Relaxed structures from a DFT study of an O vacancy near the interface of amorphous HfO2 on amorphous Al2O3

They can include metastable forms and reference structures, such as a clean host or a free molecule. Learned potentials proposed many of the starting structures, and made any amorphous part.

A periodic cell (Al52Hf40O157, charge +1, net moment 1 μB), relaxed in HSE06:
249
Lattice="11 0 0 0 11 0 0 0 23.3476" pbc="T T T"
Al 3.288 7.153 0.029
O 0.726 4.511 0.143
Hf 0.021 6.546 0.232
Hf 1.155 9.494 0.349
Hf 4.675 2.292 0.426
O 2.377 0.165 0.534
O 9.65 3.065 0.51
O 3.738 5.449 0.537
O 7.087 7.246 0.62
Hf 8.144 1.825 0.792
Hf 4.487 9.988 0.965
O 10.021 8.225 1.144
Hf 8.032 8.933 1.071
O 1.688 7.593 1.206
O 4.386 7.823 1.343
O 8.554 10.97 1.475
O 7.452 4.979 1.59
O 0.964 1.938 1.675
O 6.29 9.818 1.783
Hf 5.342 5.828 1.855
O 4.373 1.138 1.987
O 5.042 3.752 1.968
O 10.171 5.647 2.022
Hf 0.028 3.763 2.119
O 0.847 9.843 2.366
O 7.037 1.752 2.619
O 3.395 9.925 2.64
Hf 2.34 0.723 2.73
O 1.618 4.383 3.027
Hf 2.849 8.005 3.09
Hf 10.608 8.318 3.135
O 8.42 9.015 3.16
Hf 8.409 5.274 3.333
O 3.85 6.281 3.311
Hf 7.356 10.87 3.356
O 9.515 3.486 3.521
O 6.578 6.44 3.502
Hf 5.304 2.645 3.66
O 1.13 7.184 3.808
O 3.509 1.8 4.142
O 9.407 6.966 4.196
O 1.258 0.858 4.422
O 7.06 3.945 4.353
O 8.945 0.531 4.469
Hf 2.599 5.098 4.526
O 4.504 4.26 4.623
O 6.284 9.706 4.666
Hf 7.468 7.917 4.755
Hf 8.409 2.485 5.023
O 3.249 8.526 4.965
O 10.751 9.125 4.997
O 6.463 1.527 5.16
Hf 10.754 0.092 5.462
O 1.908 3.501 5.564
Hf 5.795 5.487 5.689
O 7.8 6.002 5.715
O 5.73 7.503 5.869
Hf 2.593 1.604 6.039
Hf 10.788 7.192 6.048
Hf 4.684 9.264 6.02
O 10.293 2.03 6.134
O 10.254 5.14 6.13
O 1.581 6.066 6.115
O 4.143 0.259 6.214
O 8.448 8.71 6.237
O 1.405 0.03 6.775
O 8.216 3.201 6.862
O 4.016 5.611 6.886
O 4.435 2.833 7.003
Hf 0.778 4.169 7.09
Hf 5.659 1.268 7.165
Hf 8.578 5.148 7.449
O 1.055 8.23 7.356
O 9.918 10.669 7.423
O 6.462 4.951 7.566
Hf 7.95 9.899 7.649
O 7.695 0.909 7.673
O 5.913 10.129 7.672
O 1.716 2.422 7.847
Hf 2.682 6.971 7.81
O 9.703 7.004 7.785
O 3.792 8.703 7.885
Hf 9.477 1.822 8.061
O 10.169 3.81 8.395
Hf 0.71 9.997 8.373
Hf 4.794 4.284 8.467
O 1.545 5.382 8.505
O 4.231 1.02 8.927
O 0.037 0.857 9.382
O 4.116 6.013 9.416
O 8.444 9.204 9.39
Hf 4.388 9.995 9.435
O 8.519 5.527 9.486
O 2.245 10.503 9.623
Hf 2.201 1.768 9.725
O 3.296 3.58 9.748
Hf 9.527 7.352 9.829
O 0.07 8.748 9.919
O 8.901 2.221 9.967
O 2.257 7.359 10.028
O 5.808 8.512 10.063
Hf 2.191 5.26 10.409
O 5.983 10.995 10.433
O 0.91 3.661 10.539
O 5.817 3.949 10.514
Hf 9.628 4.056 10.502
Hf 5.434 1.922 10.669
O 10.661 6.019 10.963
Hf 4.532 7.236 10.968
Hf 7.317 9.593 11.089
O 3.649 9.082 11.234
Hf 10.2 0.858 11.304
O 3.642 1.543 11.337
Hf 1.543 8.924 11.42
O 8.452 7.829 11.483
O 8.284 0.27 11.747
O 1.255 1.405 11.661
Al 6.548 4.695 11.931
O 8.279 4.442 11.984
O 6.171 6.457 11.964
O 10.179 2.736 12.102
O 3.255 5.955 12.059
O 10.966 10.111 12.111
Al 0.883 3.153 12.258
O 6.373 2.077 12.544
Al 10.774 6.263 12.743
Al 2.7 1.184 12.808
O 1.125 7.461 12.826
Al 7.517 7.272 12.945
O 6.87 9.041 12.986
O 0.716 4.787 13.052
O 2.099 10.411 13.239
Al 8.075 1.347 13.251
O 2.226 2.89 13.405
O 9.105 6.282 13.527
O 9.808 0.753 13.643
O 4.2 0.625 13.684
Al 2.765 6.583 13.672
O 6.566 4.575 13.751
Al 8.355 4.537 13.928
Al 0.297 10.661 13.88
O 3.56 8.18 13.966
Al 5.59 1.575 14.083
O 8.587 2.801 14.236
Al 3.568 9.997 14.283
O 6.976 0.486 14.424
O 4.369 5.867 14.492
Al 6.816 9.729 14.628
Al 1.511 4.071 14.693
O 6.76 7.251 14.712
O 0.837 1.178 14.888
Al 10.176 2.107 14.88
Al 4.91 7.529 15.021
Al 5.411 4.61 15.074
O 1.932 5.822 15.083
O 10.769 9.625 15.21
O 5.223 2.811 15.321
O 10.795 3.81 15.288
O 5.174 9.486 15.268
O 8.178 9.183 15.611
O 8.388 5.176 15.768
O 3.026 10.769 15.794
Al 8.167 7.307 15.891
O 2.363 3.171 16.004
Al 2.157 1.315 16.052
O 9.935 7.071 16.198
O 9.592 1.205 16.289
Al 9.29 10.405 16.345
Al 10.197 5.167 16.412
Al 0.015 8.443 16.503
O 4.308 7.36 16.675
O 5.825 4.869 16.847
Al 2.218 6.238 16.822
Al 4.315 10.313 17.013
Al 5.476 2.412 17.103
O 1.586 7.908 17.153
O 5.26 0.744 17.293
O 7.218 2.84 17.337
Al 7.607 4.643 17.31
O 0.671 5.489 17.342
Al 8.475 1.646 17.547
O 7.329 7.167 17.481
O 10.322 9.696 17.627
O 7.988 10.967 17.604
O 2.447 1.53 17.757
Al 2.515 3.37 17.788
Al 5.593 7.636 17.817
O 9.547 4.358 17.915
O 3.154 5.175 17.896
O 5.503 9.354 18.03
O 2.937 10.061 18.218
O 4.38 3.17 18.385
Al 4.874 4.983 18.42
Al 2.086 8.65 18.686
Al 6.858 10.246 18.7
O 1.14 3.54 18.948
Al 0.119 5.038 19.024
O 9.093 2.041 19.12
O 7.586 5.114 19.051
O 5.291 6.579 19.165
Al 10.668 10.374 19.231
Al 2.658 0.5 19.259
Al 7.98 6.955 19.263
O 9.701 6.855 19.504
O 7.624 8.85 19.503
O 0.832 0.625 19.571
Al 8.785 3.826 19.567
O 0.641 8.976 19.667
O 1.089 6.241 19.967
O 3.021 7.918 19.956
O 6.677 0.42 20.094
Al 0.98 2.304 20.196
O 2.733 1.998 20.278
O 5.33 4.435 20.256
Al 3.956 3.22 20.379
Al 10.975 7.544 20.448
O 9.421 10.776 20.384
Al 8.238 1.274 20.522
O 10.231 4.213 20.535
O 3.747 10.643 20.554
Al 2.661 6.31 20.786
O 7.815 3.035 20.857
Al 5.691 6.088 20.971
O 7.234 6.975 20.994
O 2.965 4.537 21.131
Al 3.947 8.887 21.149
Al 7.214 8.713 21.205
Al 5.256 0.306 21.251
O 5.041 2.252 21.423
O 5.632 9.372 21.546
Al 6.362 3.493 21.63
O 4.296 6.969 21.719
O 0.461 2.413 21.909
Al 9.514 10.62 22.125
O 0.04 8.073 22.163
O 8.455 1.007 22.303
Al 10.347 3.865 22.338
O 6.365 5.096 22.402
O 1.918 6.353 22.442
O 8.356 9.305 22.43
O 9.414 5.526 22.728
O 3.084 8.96 22.798
Al 2.489 4.569 22.901
O 0.042 10.939 22.894
O 5.139 0.399 23.029
O 2.804 2.806 23.239
Al 1.326 1.563 23.282
O 6.604 2.728 23.297
Al 7.745 5.721 23.325

A periodic cell (Al52Hf40O157), relaxed in HSE06:
249
Lattice="11 0 0 0 11 0 0 0 23.3476" pbc="T T T"
Al 3.306 7.176 0.024
O 0.764 4.532 0.144
Hf 0.048 6.57 0.223
Hf 4.7 2.302 0.445
Hf 1.186 9.517 0.362
O 2.41 0.183 0.549
O 9.685 3.079 0.503
O 3.759 5.466 0.524
O 7.148 7.29 0.567
Hf 8.175 1.854 0.81
Hf 4.507 9.999 0.977
O 10.065 8.253 1.131
Hf 8.073 8.96 1.072
O 1.74 7.615 1.16
O 4.418 7.833 1.338
O 7.455 4.996 1.54
O 8.591 10.994 1.459
O 1.008 1.963 1.691
O 6.316 9.836 1.786
Hf 5.327 5.825 1.874
O 4.408 1.157 2.014
O 5.051 3.764 1.974
O 10.188 5.671 1.994
Hf 0.09 3.798 2.14
O 0.866 9.848 2.364
O 7.063 1.768 2.627
O 3.421 9.943 2.649
Hf 2.37 0.75 2.774
O 1.621 4.418 3.1
Hf 2.877 8.011 3.094
Hf 10.641 8.316 3.139
O 8.438 9.022 3.152
Hf 8.412 5.271 3.266
O 3.878 6.279 3.323
Hf 7.372 10.877 3.365
O 9.539 3.496 3.481
O 6.613 6.477 3.468
Hf 5.29 2.65 3.683
O 1.162 7.185 3.707
O 3.478 1.867 4.148
O 9.389 6.936 4.188
O 7.099 3.985 4.302
O 8.959 0.567 4.454
O 1.283 0.858 4.461
Hf 2.606 5.166 4.643
O 4.521 4.25 4.652
Hf 7.435 7.928 4.738
O 6.383 9.746 4.734
Hf 8.386 2.527 4.989
O 3.186 8.524 4.975
O 10.745 9.145 4.962
O 6.465 1.574 5.163
Hf 10.755 0.096 5.438
O 1.937 3.516 5.625
Hf 5.68 5.557 5.735
O 7.698 6.06 5.826
O 5.733 7.593 5.859
O 4.185 0.251 5.995
Hf 2.634 1.601 6.147
O 10.042 5.063 6.148
O 1.297 6.054 6.07
Hf 10.484 7.157 6.076
Hf 4.583 9.262 6.116
O 10.242 2.065 6.156
O 8.574 8.576 6.231
O 3.78 5.943 6.466
O 1.354 0.017 6.83
O 8.102 3.168 6.859
Hf 0.655 4.145 7.039
O 4.375 2.799 7.067
Hf 5.634 1.2 7.172
O 0.864 8.208 7.326
O 9.837 10.65 7.332
Hf 8.398 5.089 7.486
O 6.24 4.944 7.581
Hf 7.892 9.837 7.552
O 5.889 10.102 7.611
O 7.659 0.846 7.694
Hf 2.523 7.007 7.675
O 1.55 2.413 7.85
O 9.591 6.89 7.86
O 3.661 8.724 7.93
Hf 9.401 1.822 8.017
Hf 0.554 9.932 8.329
O 3.726 0.744 8.443
O 10.087 3.782 8.446
O 1.588 5.298 8.416
Hf 4.91 3.899 8.722
O 8.333 9.181 9.328
O 10.716 0.793 9.396
O 4.177 5.827 9.421
O 8.361 5.499 9.531
Hf 2.259 1.626 9.604
Hf 4.209 10.178 9.665
O 1.961 10.327 9.726
O 8.44 2.465 9.822
O 3.22 3.423 9.833
Hf 9.377 7.328 9.846
O 2.215 7.267 9.937
O 10.931 8.673 9.919
O 5.703 8.601 10.127
O 6.03 0.079 10.21
Hf 2.251 5.192 10.311
Hf 6.658 1.962 10.522
Hf 9.614 4.13 10.51
O 0.777 3.85 10.592
O 5.859 3.859 10.652
Hf 4.501 7.166 10.875
O 3.652 0.867 10.998
O 10.46 6.068 11.034
Hf 7.221 9.602 11.035
Hf 1.478 8.802 11.316
O 3.529 8.958 11.281
Hf 10.283 0.672 11.36
O 1.274 1.428 11.538
O 8.331 7.885 11.481
O 8.233 0.394 11.631
O 10.095 2.608 11.922
Al 6.535 4.714 12.029
O 3.219 5.958 12.033
O 6.125 6.461 11.978
O 8.278 4.455 12.05
Al 0.818 3.12 12.204
O 10.989 10.016 12.208
Al 2.815 1.095 12.57
O 6.571 2.166 12.612
Al 10.727 6.24 12.789
O 1.111 7.388 12.832
Al 7.455 7.325 12.959
O 6.835 9.12 12.979
O 0.526 4.684 13.13
Al 8.181 1.414 13.296
O 2.228 2.85 13.288
O 2.125 10.493 13.274
O 4.298 0.647 13.564
O 9.867 0.747 13.645
O 9.052 6.357 13.567
Al 2.76 6.621 13.649
O 6.586 4.607 13.829
Al 5.658 1.604 14.044
Al 8.374 4.577 13.966
O 3.544 8.217 14.009
Al 0.385 10.671 13.953
O 8.714 2.853 14.267
Al 3.611 10.052 14.251
O 7.048 0.523 14.438
O 4.375 5.889 14.484
Al 6.842 9.767 14.634
Al 1.52 4.049 14.654
O 6.751 7.297 14.712
O 0.844 1.198 14.964
Al 10.24 2.118 14.965
Al 4.907 7.557 15.018
Al 5.389 4.621 15.104
O 1.938 5.811 15.05
O 5.251 2.804 15.322
O 5.202 9.525 15.275
O 10.812 9.634 15.25
O 10.87 3.78 15.416
O 8.211 9.189 15.593
O 8.43 5.195 15.787
O 3.126 10.857 15.761
Al 8.202 7.306 15.862
Al 2.229 1.365 16.025
O 2.453 3.201 15.956
O 9.97 7.076 16.203
O 9.591 1.19 16.308
Al 10.245 5.176 16.442
Al 9.306 10.396 16.37
Al 0.041 8.443 16.531
O 4.33 7.37 16.675
Al 2.254 6.25 16.792
O 5.851 4.887 16.852
Al 4.366 10.334 16.996
Al 5.508 2.416 17.106
O 1.627 7.923 17.142
O 5.319 0.749 17.348
O 7.247 2.86 17.332
Al 7.633 4.666 17.318
O 0.716 5.521 17.358
O 7.364 7.176 17.466
Al 8.479 1.642 17.562
O 8.001 10.962 17.614
O 2.488 1.565 17.735
O 10.329 9.686 17.653
Al 2.553 3.398 17.762
Al 5.628 7.641 17.805
O 9.59 4.386 17.941
O 3.193 5.189 17.868
O 5.525 9.355 18.024
O 2.963 10.086 18.179
O 4.412 3.184 18.373
Al 4.902 4.993 18.424
Al 2.133 8.668 18.672
Al 6.86 10.264 18.711
O 1.186 3.555 18.939
Al 0.164 5.048 19.031
O 9.112 2.057 19.119
O 7.618 5.134 19.055
Al 2.694 0.522 19.233
O 5.327 6.591 19.156
Al 10.704 10.389 19.241
Al 8.011 6.981 19.26
O 0.866 0.649 19.547
O 9.731 6.891 19.504
O 7.641 8.867 19.504
Al 8.821 3.846 19.575
O 0.694 8.997 19.662
O 3.066 7.934 19.939
O 1.124 6.262 19.961
O 6.708 0.439 20.103
Al 1.019 2.322 20.195
O 5.353 4.448 20.24
O 2.769 2.006 20.267
Al 3.986 3.231 20.375
Al 0.014 7.567 20.444
O 9.462 10.802 20.392
Al 8.268 1.292 20.531
O 10.276 4.218 20.535
O 3.784 10.655 20.526
Al 2.698 6.328 20.779
O 7.843 3.056 20.855
Al 5.723 6.101 20.961
O 7.267 6.99 20.991
O 2.993 4.55 21.117
Al 3.982 8.904 21.143
Al 7.248 8.728 21.214
Al 5.279 0.323 21.255
O 5.072 2.264 21.413
O 5.664 9.392 21.537
Al 6.389 3.498 21.636
O 4.327 6.982 21.707
O 0.506 2.43 21.91
Al 9.546 10.653 22.138
O 0.067 8.095 22.151
O 8.486 1.038 22.307
Al 10.384 3.878 22.348
O 6.391 5.108 22.378
O 1.947 6.366 22.422
O 8.391 9.336 22.422
O 9.446 5.541 22.707
O 3.124 8.985 22.785
Al 2.516 4.584 22.89
O 0.078 10.968 22.896
O 5.146 0.411 23.03
O 2.838 2.824 23.235
Al 1.357 1.578 23.298
O 6.623 2.736 23.298
Al 7.769 5.755 23.288

A periodic cell (Al52Hf40O157), relaxed in HSE06:
249
Lattice="11 0 0 0 11 0 0 0 23.3476" pbc="T T T"
Al 3.315 7.173 0.021
O 0.76 4.53 0.155
Hf 0.048 6.567 0.246
Hf 1.192 9.524 0.344
Hf 4.702 2.3 0.439
O 2.407 0.191 0.52
O 9.678 3.078 0.512
O 3.763 5.464 0.531
O 7.144 7.276 0.601
Hf 8.173 1.845 0.794
Hf 4.524 10 0.968
Hf 8.072 8.956 1.081
O 1.739 7.627 1.169
O 10.058 8.243 1.155
O 4.425 7.826 1.338
O 8.594 10.992 1.471
O 7.46 4.997 1.588
O 1.008 1.965 1.683
O 6.321 9.834 1.799
Hf 5.349 5.813 1.868
O 4.395 1.139 1.993
O 5.058 3.751 1.97
O 10.18 5.647 2.01
Hf 0.082 3.792 2.157
O 0.859 9.903 2.343
O 7.053 1.762 2.603
O 3.408 9.931 2.618
Hf 2.352 0.728 2.747
O 1.629 4.434 3.088
Hf 2.9 7.997 3.072
Hf 10.655 8.381 3.153
O 8.447 9.046 3.168
Hf 8.437 5.281 3.325
O 3.9 6.273 3.332
Hf 7.392 10.902 3.375
O 9.545 3.501 3.528
O 6.602 6.468 3.503
Hf 5.315 2.628 3.68
O 1.17 7.237 3.722
O 3.519 1.79 4.152
O 9.431 6.979 4.183
O 7.096 3.971 4.337
O 1.271 0.874 4.441
O 8.975 0.576 4.483
O 4.53 4.225 4.627
Hf 2.634 5.147 4.634
Hf 7.481 7.94 4.748
O 6.355 9.751 4.718
O 3.265 8.555 4.936
Hf 8.399 2.521 5.049
O 10.764 9.174 4.993
O 6.484 1.553 5.155
Hf 10.775 0.126 5.486
O 1.923 3.511 5.586
Hf 5.747 5.556 5.642
O 7.777 6.042 5.739
O 5.782 7.582 5.881
Hf 4.671 9.288 6.035
Hf 2.634 1.621 6.087
O 10.102 5.091 6.138
O 1.369 6.058 6.069
Hf 10.576 7.187 6.08
O 4.162 0.266 6.206
O 10.301 2.084 6.187
O 8.568 8.632 6.24
O 3.848 5.848 6.504
O 1.413 0.03 6.818
O 8.133 3.165 6.912
O 4.376 2.809 7.021
Hf 0.67 4.121 7.038
Hf 5.658 1.262 7.278
O 0.948 8.216 7.325
O 9.901 10.657 7.418
O 6.328 4.993 7.512
Hf 8.466 5.113 7.478
Hf 7.934 9.849 7.616
O 7.698 0.848 7.673
Hf 2.579 6.955 7.692
O 5.902 10.092 7.699
O 9.625 6.934 7.846
O 1.663 2.413 7.856
O 3.725 8.691 7.854
Hf 9.443 1.802 8.097
O 10.101 3.802 8.423
O 1.547 5.312 8.42
Hf 0.663 9.957 8.368
Hf 4.88 4.07 8.576
O 4.079 0.889 8.878
O 4.119 5.92 9.339
O 0.014 0.823 9.387
O 8.404 9.198 9.378
Hf 4.333 9.915 9.438
O 8.424 5.487 9.523
Hf 2.186 1.685 9.695
O 3.256 3.501 9.745
O 2.168 10.387 9.696
O 2.217 7.302 9.949
Hf 9.457 7.322 9.861
O 0.013 8.699 9.914
O 8.889 2.187 10.001
O 5.799 8.458 10.044
Hf 2.209 5.224 10.318
O 5.932 10.951 10.409
Hf 9.602 4.049 10.522
Hf 5.428 1.886 10.636
O 0.847 3.721 10.553
O 5.75 3.947 10.61
Hf 4.552 7.134 10.9
O 10.568 6.022 10.996
Hf 7.277 9.588 11.086
O 3.637 8.965 11.223
Hf 10.189 0.844 11.313
O 3.626 1.477 11.302
Hf 1.526 8.882 11.362
O 8.395 7.834 11.498
O 1.24 1.421 11.644
O 8.267 0.245 11.758
O 8.269 4.43 12.03
Al 6.532 4.654 11.998
O 3.222 5.94 12.022
O 6.153 6.422 11.99
O 10.163 2.718 12.116
O 10.973 10.095 12.104
Al 0.867 3.166 12.249
O 6.403 2.094 12.553
Al 2.697 1.187 12.786
Al 10.75 6.259 12.761
O 1.115 7.441 12.82
Al 7.478 7.27 12.96
O 6.823 9.042 12.991
O 0.659 4.773 13.094
O 2.103 10.425 13.236
Al 8.072 1.353 13.254
O 2.22 2.898 13.389
O 9.806 0.738 13.648
O 9.078 6.303 13.555
Al 2.743 6.591 13.639
O 4.202 0.636 13.678
O 6.571 4.569 13.808
Al 0.308 10.652 13.868
Al 8.36 4.533 13.953
O 3.535 8.183 13.991
Al 5.595 1.584 14.073
O 8.596 2.796 14.26
Al 3.561 10.005 14.278
O 6.973 0.488 14.434
O 4.361 5.861 14.48
Al 6.807 9.731 14.63
Al 1.501 4.075 14.688
O 6.743 7.254 14.726
O 0.841 1.179 14.885
Al 10.184 2.1 14.883
Al 4.891 7.524 15.016
Al 5.389 4.606 15.096
O 1.934 5.826 15.075
O 10.781 9.622 15.208
O 5.216 2.8 15.339
O 10.8 3.798 15.323
O 5.167 9.49 15.281
O 8.184 9.181 15.598
O 8.403 5.18 15.786
O 3.039 10.785 15.794
Al 8.178 7.301 15.878
Al 2.164 1.327 16.043
O 2.372 3.18 15.996
O 9.947 7.073 16.205
O 9.609 1.199 16.295
Al 9.297 10.402 16.337
Al 10.214 5.169 16.425
Al 0.026 8.444 16.504
O 4.302 7.345 16.677
Al 2.241 6.246 16.81
O 5.832 4.876 16.856
Al 4.326 10.311 17.005
Al 5.488 2.4 17.114
O 1.598 7.914 17.151
O 5.279 0.732 17.332
O 7.229 2.843 17.34
Al 7.612 4.648 17.316
O 0.693 5.497 17.345
Al 8.488 1.646 17.546
O 7.34 7.17 17.476
O 10.33 9.699 17.625
O 7.993 10.969 17.594
O 2.462 1.539 17.749
Al 2.526 3.378 17.781
Al 5.601 7.628 17.806
O 9.572 4.368 17.931
O 3.168 5.174 17.889
O 5.507 9.343 18.026
O 2.946 10.066 18.212
O 4.394 3.17 18.389
Al 4.883 4.982 18.427
Al 2.098 8.655 18.684
Al 6.854 10.258 18.69
O 1.158 3.544 18.95
Al 0.14 5.043 19.026
O 9.11 2.047 19.115
O 7.603 5.124 19.052
O 5.301 6.58 19.16
Al 10.683 10.381 19.228
Al 2.677 0.508 19.252
Al 7.997 6.972 19.255
O 9.717 6.869 19.503
O 7.641 8.869 19.494
O 0.849 0.633 19.567
Al 8.806 3.836 19.571
O 0.656 8.983 19.665
O 1.108 6.251 19.963
O 3.04 7.93 19.953
O 6.694 0.431 20.088
Al 0.999 2.311 20.201
O 2.751 2.002 20.277
O 5.345 4.442 20.256
Al 3.973 3.225 20.383
O 9.439 10.787 20.382
Al 8.255 1.282 20.518
O 10.252 4.218 20.542
Al 10.992 7.551 20.451
O 3.774 10.654 20.541
O 7.824 3.041 20.844
Al 2.682 6.321 20.782
Al 5.717 6.098 20.965
O 7.253 6.993 20.979
O 2.982 4.547 21.124
Al 3.975 8.899 21.141
Al 7.243 8.73 21.202
Al 5.278 0.318 21.251
O 5.062 2.259 21.421
O 5.659 9.386 21.535
Al 6.382 3.502 21.633
O 4.322 6.979 21.71
O 0.494 2.432 21.915
Al 9.536 10.639 22.125
O 0.056 8.079 22.161
O 8.477 1.027 22.298
Al 10.378 3.883 22.355
O 6.401 5.111 22.391
O 1.945 6.365 22.434
O 8.379 9.326 22.428
O 9.444 5.542 22.726
O 3.127 8.982 22.788
Al 2.513 4.586 22.899
O 0.066 10.953 22.881
O 5.174 0.409 23.028
O 2.838 2.827 23.235
Al 1.363 1.593 23.29
O 6.625 2.743 23.294
Al 7.775 5.738 23.327
